Computed values

| Formula | Space group | System | Method | Remark | Result | expt. |
|---|---|---|---|---|---|---|
| Sr2TiRuO6 | P4/mmm, tetragonal | at 3 GPa | AM05 | - | net magnetic moment 0.03 μB/atom | - |
| SnMoS4 | - | nanosheet | RPBE | - | calculated band gap 0.00 eV | - |
| Al2Re | P-3m1, trigonal | - | SevenNet-l3i5 (machine-learned potential) | - | lowest optical phonon at the zone centre (negative if imaginary) 97.06 cm⁻¹ | - |
| Cs2Sn2Br3I3 | Pmmm | +0.75% biaxial strain in the (001) plane | DFT (PBE) | - | volume 46.3 Å³/atom | - |
| RhSn | P63/mmc | - | DFT (PBEsol) | - | density of states within about 0.2 eV of the Fermi level 0.373 states/eV per atom; mean Fermi velocity 7.716 10⁵ m/s; Drude plasma energy (mean over directions) 6.127 eV; Drude plasma energy (in the basal plane) 6.904 eV; Drude plasma energy (along c) 4.157 eV; resistivity times mean free path, ρλ (mean over directions) 11.42 10⁻¹⁶ Ω m² | - |
| zinc-blende SiGe | F-43m | +1.5% biaxial strain in the (001) plane | GW (G0W0 from PBE) | - | calculated band gap 0.74 eV | Si0.5Ge0.5 (alloy, amorphous): optical gap 1.45 eV (film, hydrogenated a-Si,Ge:H, about 50 at.% Ge, glow discharge, Tauc plot) |
| LuLaTe6 | - | nanosheet, both in-plane lattice constants changed by -0.75% | DFT (PBEsol) | doubtful | work function 4.95 eV | - |
| ordered TiTa0.5Nb0.5Si4 | Pm, monoclinic | - | DFT (PBEsol) | - | volume 14.3 Å³/atom | - |